compound & symmetry & case & functional & remark & result \\
\hline
VPd5Au2 & I4/mmm & (100) surface, 3.9 Å film & DFT-r2SCAN & - & work function φ 4.9 eV \\
MnAu4Ag & P4/mmm, no. 123 & nickel on the manganese site, 1/4 substitution & DFT-PBEsol & not the ground state & ΔE_sub 0.4 eV \\
Pt2CuAl6 & Immm, no. 71 & neutral aluminum antisite on the platinum site, supercell size: 36 atoms & DFT-HSE06 & - & average DOS within approximately ±0.4 eV of the Fermi level 0.309 states/eV per atom \\
MnFeNi2 & R3m, no. 160 & (11-20) slab, 7.3 Å slab & optPBE-vdW & doubtful & average DOS within approximately ±0.2 eV of the Fermi level 1.286 states/eV per atom; spin polarization near the Fermi level -25.72 %; maximum atom-resolved spin moment 3.180 μB \\
SrSbAsO6 & P312, no. 149 & - & DFT-PBEsol & - & computed largest spacing between adjacent energy levels near the Fermi level 3.158 eV; computed gap between the highest occupied and lowest unoccupied levels 3.158 eV \\
SrPb2Te3 & P-3m1, no. 164 & (11-20) slab, 4.6 Å slab & DFT-PBEsol & - & computed lowest direct band-gap energy E_dir 2.016 eV \\
SiGe & C2, no. 5 & (100) slab, H-capped slab of thickness 3.5 Å & MS-PBEl & - & E_vac − E_VBM 6.0 eV \\
W3VS7Se & Pm, no. 6 & neutral vacancy on the sulfur sublattice (site 4 of 7), supercell size: 24 atoms & r2SCAN+D3(BJ) & - & average outward movement of the atoms coordinating the defect site -0.039 Å; largest displacement of a host atom 0.072 Å \\
La2YNi2B2N3 & I4/mmm, no. 139 & (100) slab, 7.3 Å slab & DFT-r2SCAN & - & surface energy γ 1.6 J/m² \\
CrAl & P4/nmm, no. 129 & neutral vacancy on the chromium sublattice, supercell size: 32 atoms & v2-sregTM & doubtful & spin polarization near the Fermi level -0.92 %; total spin moment per cell 1.733 μB; maximum atom-resolved spin moment 1.629 μB \\
BaCo2B2 & I4/mmm, no. 139 & - & DFT-PBEsol & without LO-TO splitting & highest phonon wavenumber at q = 0 (without LO–TO splitting) 623 cm-1 \\
Y2ZnMnO6 & C2/m, no. 12 & vanadium on the manganese site, 1/4 substitution & DFT-HSE06 & - & unit-cell parameter a 9.361 Å; unit-cell parameter b 5.336 Å; unit-cell edge length c 5.357 Å; avg. dopant–NN distance (6 neighbors) 1.912 Å; relative variation of the volume per atom 0.731 % \\
InSeS & Cm, no. 8 & - & HSE06+D3(BJ) & - & computed band gap 1.2 eV \\
PtNiZn3 & C2/c & (001) surface, 6.4 Å film & MACE-MPA-0 (machine-learned potential) & - & surface energy γ 1.0 J/m² \\
Au5Sn & R32 & (10-10) surface, 8.8 Å film & DFT-PBEsol & - & work function φ 4.9 eV \\
Ta2RuPt & C2/m, no. 12 & - & DFT-PBEsol & - & volume per atom 16 A^3/atom \\